DFT results

W₇Ti in No. 123 was studied in the Boltzmann equation for a metal (on r2SCAN's electron-phonon coupling, with PBEsol's spin-orbit correction), where its electron mean free path λ at 300 K (r2SCAN, with any SOC correction) equals 24.2 nm, its ρ_ph(300 K) from r2SCAN with any SOC correction equals 5.80 micro-ohm cm, its line resistivity at 8 nm linewidth and 300 K (square cross-section, r2SCAN with any spin-orbit coupling correction) equals 21.6 micro-ohm cm, its Drude relaxation time at 300 K (r2SCAN, with any spin-orbit correction) equals 25.9 fs, its resistivity anisotropy ρ_max/ρ_min equals 1.06 and its electron-phonon resistivity at 300 K along the direction of highest conductivity equals 5.58 micro-ohm cm.

The (301) facet of TaIrO₄ in No. 109 was studied in r²SCAN (remark: may be polar), where its surface energy equals 1.74 J/m^2.